| compound | space group | system | functional | calculated bandgap [eV] |
|---|---|---|---|---|
| Sn₄CuPd₂ | R3̄m | biaxial ε_∥ = +3%, (112̄0) plane | WC | 0.00 |
| Co₂SrO₃ | Cmmm | +1.12% shear, axes [001] and [010] | HSE03 | 0.00 |